Simulation summary

We ran Boltzmann equation in r2SCAN+U on Cu3WO6 (Pa-3) (temperature: 300) (remark: without scattering by spins) and found that its Tr(κ_ph)/3 at 300 K from the phonon Boltzmann equation at the r2SCAN+U level is 1.50 W/m-K, its lattice thermal conductivity along the least conductive direction at 300 K (BTE, r2SCAN+U) is 1.50 W/m-K and its ratio of κ_ph along the most conductive direction to that along the least conductive (300 K, Boltzmann equation, r²SCAN+U) is 1.00. When galaxite (manganese aluminate) (temperature: 300, grain: 20) is calculated with Boltzmann equation in r2SCAN+U (remark: without scattering by spins), the Tr(κ_ph)/3 at 300 K from the phonon Boltzmann equation at the r2SCAN+U level is 18.78 W/m-K, the lattice thermal conductivity along the least conductive direction at 300 K (BTE, r2SCAN+U) is 18.78 W/m-K, the ratio of κ_ph along the most conductive direction to that along the least conductive (300 K, Boltzmann equation, r²SCAN+U) is 1.00 and the mean phonon thermal conductivity κ_ph at 300 K and 20 nm grain size calculated using r2SCAN with a Hubbard U correction is 6.5 W/m-K. When KCuO2 (Pmmm) (temperature: 300) is calculated with Boltzmann equation in r2SCAN+U, the Tr(κ_ph)/3 at 300 K from the phonon Boltzmann equation at the r2SCAN+U level is 13.09 W/m-K, the r2SCAN+U phonon thermal conductivity at 300 K in the direction of poorest heat conduction is 3.59 W/m-K, the κ_lat anisotropy (most conductive over least conductive direction) at T = 300 K calculated with r2SCAN+U is 8.5, the mean relative phonon linewidth at 300 K (r2SCAN+U) is 2.2 % and the κ_C/(κ_P + κ_C) at T = 300 K (r2SCAN+U phonon BTE) is 1.89 %. When MnPdPt₂O₆ (Cmmm, no. 65) (temperature: 300, grain: 100) is calculated with Boltzmann equation in r2SCAN+U (remark: without scattering by spins), the Tr(κ_ph)/3 at 300 K from the phonon Boltzmann equation at the r2SCAN+U level is 28.29 W/m-K, the lattice thermal conductivity along the least conductive direction at 300 K (BTE, r2SCAN+U) is 19.52 W/m-K, the ratio of κ_ph along the most conductive direction to that along the least conductive (300 K, Boltzmann equation, r²SCAN+U) is 1.98 and the κ_l,avg (grain size 100 nm, 300 K, BTE/r2SCAN+U) is 12.41 W/m-K. When NiPt₂O₆ (C2/c, no. 15) (temperature: 300, grain: 50) is calculated with Boltzmann equation in r2SCAN+U, the Tr(κ_ph)/3 at 300 K from the phonon Boltzmann equation at the r2SCAN+U level is 36.58 W/m-K, the lattice thermal conductivity along the least conductive direction at 300 K (BTE, r2SCAN+U) is 31.38 W/m-K, the ratio of κ_ph along the most conductive direction to that along the least conductive (300 K, Boltzmann equation, r²SCAN+U) is 1.30, the mean fractional linewidth ⟨Γ/ω⟩ at T = 300 K from the r2SCAN+U phonon Boltzmann equation is 0.20 %, the κ_C/(κ_P + κ_C) at T = 300 K (r2SCAN+U phonon BTE) is 1.00 % and the mean phonon thermal conductivity κ_ph at 300 K and 50 nm grain size calculated using r2SCAN with a Hubbard U correction is 7.8 W/m-K.